wurtzite GeSi (P63mc), electrons by r2SCAN + spin-orbit coupling (remark: The undoped crystal's own electrons and holes change the coefficient by 10 μV/K or more up to 10¹⁸ per cm³ at 600 K and up to 10¹⁹ at 900 K, and the second set's often at heavier doping and lower temperature too. Those values hang on the gap, and on giving electrons and holes the same relaxation time. r2SCAN usually makes a gap too narrow. HSE06 gives these bands a gap of 0.91 eV) → Seebeck coefficient at 900 K (doping 1e+18 per cm³) -272 μV/K, Seebeck coefficient at 900 K (doping 1e+19 per cm³) -490 μV/K, Seebeck coefficient at 900 K (doping 1e+20 per cm³) -341 μV/K, Seebeck coefficient at 900 K (doping 1e+21 per cm³) -152 μV/K
Hg(OH)F (P2<sub>1</sub>2<sub>1</sub>2<sub>1</sub>, no. 19), free holes by HSE06 + spin-orbit coupling → Seebeck coefficient at 900 K (doping 1e+18 per cm³) 792 μV/K, Seebeck coefficient at 900 K (doping 1e+19 per cm³) 593 μV/K, Seebeck coefficient at 900 K (doping 1e+20 per cm³) 396 μV/K, Seebeck coefficient at 900 K (doping 1e+21 per cm³) 202 μV/K
orthorhombic RbClO<sub>4</sub>, free holes by r2SCAN + spin-orbit coupling (remark: The holes are so heavy that they may hop rather than move in bands, which the calculation assumes) → Seebeck coefficient at 900 K (doping 1e+18 per cm³) 933 μV/K, Seebeck coefficient at 900 K (doping 1e+19 per cm³) 734 μV/K, Seebeck coefficient at 900 K (doping 1e+20 per cm³) 536 μV/K, Seebeck coefficient at 900 K (doping 1e+21 per cm³) 337 μV/K
Ca<sub>2</sub>(Se<sub>2</sub>O<sub>5</sub>)(SeO<sub>3</sub>) (P-1, no. 2), free holes by r2SCAN + spin-orbit coupling (remark: The holes are so heavy that they may hop rather than move in bands, which the calculation assumes) → Seebeck coefficient at 900 K (doping 1e+18 per cm³) 807 μV/K, Seebeck coefficient at 900 K (doping 1e+19 per cm³) 609 μV/K, Seebeck coefficient at 900 K (doping 1e+20 per cm³) 410 μV/K, Seebeck coefficient at 900 K (doping 1e+21 per cm³) 211 μV/K
rock-salt SrTe (Fm-3m), holes by r2SCAN + spin-orbit coupling → Seebeck coefficient at 900 K (doping 1e+18 per cm³) 616 μV/K, Seebeck coefficient at 900 K (doping 1e+19 per cm³) 418 μV/K, Seebeck coefficient at 900 K (doping 1e+20 per cm³) 228 μV/K, Seebeck coefficient at 900 K (doping 1e+21 per cm³) 87 μV/K
HfGe<sub>2</sub>F<sub>8</sub> (C2/m, no. 12), n-type conduction by r2SCAN + spin-orbit coupling → Seebeck coefficient at 900 K (doping 1e+18 per cm³) -750 μV/K, Seebeck coefficient at 900 K (doping 1e+19 per cm³) -552 μV/K, Seebeck coefficient at 900 K (doping 1e+20 per cm³) -354 μV/K, Seebeck coefficient at 900 K (doping 1e+21 per cm³) -157 μV/K
Ca3MoO6 (P21/c), holes by r2SCAN + spin-orbit coupling (remark: The holes are so heavy that they may hop rather than move in bands, which the calculation assumes) → Seebeck coefficient at 900 K (doping 1e+18 per cm³) 857 μV/K, Seebeck coefficient at 900 K (doping 1e+19 per cm³) 659 μV/K, Seebeck coefficient at 900 K (doping 1e+20 per cm³) 460 μV/K, Seebeck coefficient at 900 K (doping 1e+21 per cm³) 261 μV/K
barium zinc chloride (BaZnCl<sub>4</sub>) (Pbcn, no. 60), free holes by HSE06 + spin-orbit coupling → Seebeck coefficient at 900 K (doping 1e+18 per cm³) 797 μV/K, Seebeck coefficient at 900 K (doping 1e+19 per cm³) 599 μV/K, Seebeck coefficient at 900 K (doping 1e+20 per cm³) 402 μV/K, Seebeck coefficient at 900 K (doping 1e+21 per cm³) 214 μV/K